Calculated properties

r²SCAN predicts that trigonal LiSrH₃ (lithium strontium hydride) in P3̄m1, no. 164 has a ρ_calc of 2.96 g cm⁻³, an energy relative to competing phases of 7 meV atom⁻¹ and an E_coh of 2.68 eV per atom. Experiment gives LiSrH3 (perovskite, Pm-3m) a density of 2.877 g/cm³ (X-ray powder diffraction).

r²SCAN gives rhombohedral Ba₂Pd₃In in R3̄m, no. 166 a mean atomic volume of 23.7 Å^3/atom.

PBEsol against the same mixture predicts that trigonal Mg₂TiO₃(TeO₃) in P3̄, no. 147 (compare: mixture) has a PBEsol energy relative to the mixture of competing phases of 35 meV atom⁻¹.

r²SCAN+rVV10 gives Cu2ZnSiSe4 in I-4 a shear elastic modulus of 32 GPa and a Young's modulus of 83 GPa.

HSE06 with spin-orbit coupling predicts that hexagonal BaCuSb in P6₃/mmc, no. 194 has a HSE06 direct–fundamental gap difference including SOC of 0.44 eV and a SOC-induced band gap narrowing (HSE06) of 0.18 eV.

r²SCAN gives tetragonal Rb₂CoF₆ in I4/mmm, no. 139 a net magnetic moment μ of 0.11 μ_B/atom.

r²SCAN+rVV10 gives rhombohedral Cs₃Sc₂Br₉ in R3m, no. 160 a mean atomic volume of 34.0 Å^3/atom.

r²SCAN+rVV10 predicts that CdAu2Se2 in C222 has a mean atomic volume of 26.8 Å^3/atom.